Calculated properties

Within RPBE//rev-vdW-DF2, the reaction MoCp(CO)2(NO)* → MoCp(CO)(NO)* + CO* on Mo(321) precovered with 10.8 H per nm² (simulation cell of 1.67 nm² in the surface plane) is found to have an energy of the activated complex relative to the reactant in the gas phase of -0.98 eV and a transition-state destabilisation relative to the clean surface, both energies referenced to the gas (positive = less stable) of 1.82 eV. Within PBEsol, rutile-type TiO2 with 2 substitutional In on the Ti sublattice and 2 interstitial H per 8-formula-unit cell (lowest-energy ordering sampled, stress-free Pm structure) (remark: not checked against measurements) is found to have a lowest Γ-point optical phonon frequency (26-atom cell, no LO-TO splitting) of 72 cm⁻¹ and a maximum zone-center optical frequency ω_max for the 26-atom cell excluding LO-TO splitting of 3232 cm⁻¹. Within LAK on r2SCAN geometries, an O atom (bonded to 2 In, 1 Ga and 1 Zn; 2.84 Å from the defect) at an O vacancy (charge 0; the missing O was bonded to 1 In, 1 Ga and 1 Zn; nearest metals In at 1.8 Å, Ga at 2.5 Å, Zn at 2.6 Å, Zn at 2.7 Å and In at 3.3 Å) in non-crystalline In–Ga–Zn oxide with [In]:[Ga]:[Zn] = 3:2:1 (remark: such values missed their lab check; a learned potential made the glass; it may ionize in a larger cell) is found to have a nuclear quadrupole coupling constant C_Q of ¹⁷O of -3.71 MHz. Within DD-r2SCAN, iron in an interstitial position in α-Al2O3 (space group R-3c, rhombohedral) (total magnetic moment 1 μB for q = +3 and 0 μB for q = +2) (remark: the spin is unsure; a lower electronic state was found) is found to have a triple donor level (3+/2+) above Ev of 2.92 eV and a triple donor level (3+/2+) below Ec of 7.23 eV. the Ni(iPr-amd)2/purge/Al(CH3)3/purge thermal ALD process for NiAl on NiAl(100) (Al termination) (doses: 10 Pa for 2 s then 100 Pa for 10 s, with 5 s purges, iPr-amd: N,N'-diisopropylacetamidinate) was studied in a mean-field microkinetic model on optB88-vdW//rev-vdW-DF2 (worse than guessing on published processes) (remark: this model missed its lab check; the model has no sink for the precursor's carbon, so any that stays limits growth; the cycles deposit an excess of the co-reactant's metal, with solid C favoured; the co-reactant alone keeps depositing its own metal), where its net GPC (Al, 400 °C) equals 2.8 atoms/nm² and its net GPC (Ni, 400 °C) equals 0.00 atoms/nm². Zr diffusion along the Σ5 (310)[001] symmetric tilt grain boundary in fcc Cu was studied in PBEsol (remark: the same calculation in r2SCAN missed its lab check; may depend on the cell's width), where its diffusion activation energy along [001], including any defect formation equals 2.26 eV, its change in diffusion activation energy from bulk to boundary (direction of lowest activation energy) equals 0.59 eV and its segregation-corrected activation energy difference, Qgb + E_seg − Q_bulk (easiest direction) equals -1.10 eV. The reaction Ge-Se + H2 → Ge-H + H-Se of one molecule with one Ge-Se bond in amorphous GeSe (at one 2.53 Å bond picked for a low transition state, with the attacked Ge bonded to 2 Se and 1 Ge, and the leaving Se to 2 Ge at an angle of 99° to the bond) was studied in transition-state theory on r2SCAN+rVV10 (remark: not checked against measurements; a learned potential made the glass; the highest of 2 saddles; a higher saddle may lie on the way; no tunnelling or back reaction), where its lg A at 900 °C (prefactor A in s⁻¹, incl. ZPVE contribution) equals 11.5. substitutional F on the O site in amorphous Ga-Zn-O (Ga:Zn = 1:1) (in place of an O atom that was bonded to Ga at 1.85 and 1.89 Å and Zn at 2.12 and 2.25 Å, Fermi level at the bottom of the conduction band, with 1/2 F2 and 1/2 O2 as references) was studied in HISS (remark: a learned potential made the glass; not checked against measurements; one site in one model), where its E_form, charge state +1 equals 0.31 eV and its E_form, charge state -1 equals 0.12 eV.